{"compound": "AuAg₂PdMg₄", "space_group": "R3̄m, #166", "method": "r2SCAN", "permittivity at 633 nm (ε1)": -13, "permittivity at 633 nm (ε2)": 12}
{"compound": "MgAg5Ga2", "space_group": "I4/mmm", "method": "r2SCAN", "permittivity at 633 nm (ε1)": -20, "permittivity at 633 nm (ε2)": 6.8}
{"compound": "Al₂RhCr", "space_group": "Fm3̄m, #225", "method": "r2SCAN", "permittivity at 633 nm (ε1)": 6.0, "permittivity at 633 nm (ε2)": 12}
{"compound": "BaAu2Ga3", "space_group": "P6/mmm", "method": "r2SCAN", "permittivity at 633 nm (ε1)": -12, "permittivity at 633 nm (ε2)": 17}
{"compound": "Y2IrGe2", "space_group": "C2/m", "method": "r2SCAN", "permittivity at 633 nm (ε1)": 6.8, "permittivity at 633 nm (ε2)": 16}
{"compound": "BiSnAu₂", "space_group": "R3̄m, #166", "method": "r2SCAN", "permittivity at 633 nm (ε1)": -28, "permittivity at 633 nm (ε2)": 23}
{"compound": "Al₂ZnY₃", "space_group": "P3̄m1, #164", "method": "r2SCAN", "permittivity at 633 nm (ε1)": 0.87, "permittivity at 633 nm (ε2)": 28}
{"compound": "Au₂MgLu", "space_group": "Fm3̄m, #225", "method": "r2SCAN", "permittivity at 633 nm (ε1)": -13, "permittivity at 633 nm (ε2)": 4.6}
{"compound": "Ga₂Pd₅Ca", "space_group": "Immm, #71", "method": "r2SCAN", "permittivity at 633 nm (ε1)": -3.8, "permittivity at 633 nm (ε2)": 22}
{"compound": "Pd₃SrGe", "space_group": "Imma, #74", "method": "r2SCAN", "permittivity at 633 nm (ε1)": 0.41, "permittivity at 633 nm (ε2)": 17}
{"compound": "Pt₅Co", "space_group": "P4/mmm, #123", "method": "r2SCAN", "permittivity at 633 nm (ε1)": -20, "permittivity at 633 nm (ε2)": 25}
{"compound": "ScMoAl", "space_group": "Amm2", "method": "r2SCAN", "permittivity at 633 nm (ε1)": -2.0, "permittivity at 633 nm (ε2)": 23}
{"compound": "Al₄Ti₂Hf₃", "space_group": "C2/m, #12", "method": "r2SCAN", "permittivity at 633 nm (ε1)": 4.5, "permittivity at 633 nm (ε2)": 22}
{"compound": "AuAgTe₂", "space_group": "P4/mmm, #123", "method": "r2SCAN", "permittivity at 633 nm (ε1)": -3.6, "permittivity at 633 nm (ε2)": 4.0}
{"compound": "Y2Pd4InSn", "space_group": "P-3m1", "method": "r2SCAN", "permittivity at 633 nm (ε1)": -5.1, "permittivity at 633 nm (ε2)": 6.8}
{"compound": "La3Au4Zn4", "space_group": "Immm", "method": "r2SCAN", "permittivity at 633 nm (ε1)": -8.9, "permittivity at 633 nm (ε2)": 18}
{"compound": "Y2SnSi", "space_group": "P21/m", "method": "r2SCAN", "permittivity at 633 nm (ε1)": 7.7, "permittivity at 633 nm (ε2)": 13}
{"compound": "Mn3Al", "space_group": "Pmmm", "method": "r2SCAN", "permittivity at 633 nm (ε1)": -1.5, "permittivity at 633 nm (ε2)": 23}
{"compound": "In₂Au₉Sr₃", "space_group": "Immm, #71", "method": "r2SCAN", "permittivity at 633 nm (ε1)": -13, "permittivity at 633 nm (ε2)": 15}
{"compound": "GaIrNiHf", "space_group": "F4̄3m, #216", "method": "r2SCAN", "permittivity at 633 nm (ε1)": 7.7, "permittivity at 633 nm (ε2)": 15}
{"compound": "Ru₅ZrSc₂Si₂", "space_group": "P4/mbm, #127", "method": "r2SCAN", "permittivity at 633 nm (ε1)": 13, "permittivity at 633 nm (ε2)": 18}
{"compound": "Cu₃Pt₄", "space_group": "C2/m, #12", "method": "r2SCAN", "permittivity at 633 nm (ε1)": -17, "permittivity at 633 nm (ε2)": 23}
{"compound": "Mg3Pd7", "space_group": "C2/m", "method": "r2SCAN", "permittivity at 633 nm (ε1)": -6.6, "permittivity at 633 nm (ε2)": 21}
{"compound": "InPd₆Ca₅", "space_group": "Immm, #71", "method": "r2SCAN", "permittivity at 633 nm (ε1)": -8.7, "permittivity at 633 nm (ε2)": 7.1}